Computed values

According to r²SCAN+rVV10, SrMg$_6$Al$_2$ [#123] has a calculated band gap of 0.00 eV.
At the DFT-HSE06 level, CaGe(BO$_3$)$_2$ [#148] shows a calculated band gap of 6.70 eV.
According to DFT-r2SCAN, GeSeS [I212121] has a calculated band gap of 2.24 eV.
At the TASK level, Sc$_2$GeS [#141] shows a calculated band gap of 0.00 eV.
According to DFT-HSE06, Ag$_{16}$Mg$_8$Ga$_7$SbF$_{56}$ [#12] has a calculated band gap of 3.51 eV.
At the DFT-HSE06 level, Ag4SnSe4 [Cmcm] shows a calculated band gap of 0.10 eV.
At the HSEsol level, Sr8Hg7CdS16 [P-1] shows a calculated band gap of 2.98 eV.
According to DFT-HSE06, MgInAlTe$_4$ [#82] has a calculated band gap of 2.17 eV.